Computed values

Task: estimate the HSE06 result for the (101) surface of Ta2VMo3 [P4/mmm] (6.0 Å film).
Answer: density of states within about 0.2 eV of the Fermi energy 0.716 states/eV per atom

Task: estimate the LDA result for Ta substituting for Mo (site 4 of 4) in Ge3Mo4Si5 [P4mm] (substituted fraction x = 1/16).
Answer: density of states within about 0.4 eV of the Fermi energy 0.206 states/eV per atom